Simulation summary

formula & space group & method & electron MFP at room temperature (r²SCAN, incl. SOC correction if any) [nm] & intrinsic (phonon-limited) resistivity ρ$_{e}$-ph at room temperature (r²SCAN plus SOC correction, if any) [μΩ cm] & electrical resistivity of a square nanowire 8 nm wide at room temperature (r2SCAN, with any SOC correction) [μΩ cm] & electron Drude lifetime τ$_{D}$ at room temperature from r2SCAN, with spin–orbit correction if any [fs] & ratio of worst-direction to best-direction resistivity in r2SCAN, after any SOC correction & lowest principal value of ρ$_{e}$-ph at room temperature from r2SCAN with any correction for spin-orbit interaction [μΩ cm] \\
\hline
GaHf3N2 & P63/mmc & the Boltzmann equation for a metal (on r²SCAN's electron-phonon coupling, with PBEsol's spin-orbit correction) & 3.7 & 60.66 & 75.7 & 8.9 & 1.10 & 58.80 \\